orthorhombic Ag2AsPRb4 in Amm2 by DFT-LDA → calculated VBM–CBM gap 0.86 eV
orthorhombic Bi3Ca5O in Fmmm by r2SCAN meta-GGA → D(E) averaged from about 0.4 eV below to about 0.4 eV above EF 0.232 states/eV per atom
orthorhombic AuInSr in Pnma, (100) facet, 7.7 Å film by r2SCAN meta-GGA → mean NN distance 2.919 Å, film thickness t from the outermost nuclear positions 7.199 Å, minimum nearest-neighbour distance 2.719 Å
monoclinic Mg3Se2Te in Cc by HSE06 hybrid DFT (remark: doubtful) → direction-averaged hole mass mh (harmonic mean) 0.884 m_0
rhombohedral CoLa2Ru3 in R-3m, yttrium substituting for lanthanum, 1 in 8 by r2SCAN meta-GGA → D(E) averaged from about 0.4 eV below to about 0.4 eV above EF 0.943 states/eV per atom, spin polarisation in the vicinity of the Fermi level -19.40 %, maximum atom-resolved spin moment 1.680 μ_B
orthorhombic N3Nb4 in Fmmm by DFT (PBEsol) → cell volume per atom 11.7 Å³/atom
Fe5Co3Pt2 in P4/mmm, (101) surface, 10.8 Å film by HISS → net magnetization 2.25 Bohr magnetons per atom
orthorhombic Ag2GeSSe2 in Cmc21 by r²SCAN+D3(BJ)-ATM → calculated minimum direct band gap 0.776 eV
monoclinic CFe2Ge2ScY in Cm, (010) facet, 5.8 Å film by HSE06 hybrid DFT (remark: doubtful: it includes the strain energy of another functional's geometry) → surface energy σ 1.48 J/m2
cubic Ge3Sc4 in I-43d, indium substituting for germanium, 1 in 12 by HSE06 hybrid DFT (remark: doubtful: the average over energy may be far from the value at the Fermi level itself, and can even change the other way) → D(E) averaged from about 0.4 eV below to about 0.4 eV above EF 0.233 states/eV per atom
orthorhombic As3Mn7P in Amm2 by DFT (PBEsol) → cell volume per atom 12.8 Å³/atom
cubic InTa3 in Pm-3n, cadmium substituting for indium, 1 in 8 by rev-vdW-DF2 (remark: doubtful: it includes the strain energy of another functional's geometry) → ΔE_sub 0.65 eV